UCu2P2 (P-3m1, no. 164), ε_biax = +1.5% in the (10-10) plane | SevenNet-l3i5 (machine-learned potential) | strain-induced change in total energy: 3.599 meV per atom | mean biaxial stress (tension positive): 2.306 GPa
CuAuInAlTe4 (I-4, no. 82), +1.6% (110) biaxial strain, out-of-plane dimension fixed | r²SCAN+rVV10+SOC | strain-induced change in total energy: 5.801 meV per atom | mean biaxial stress (tension positive): 1.892 GPa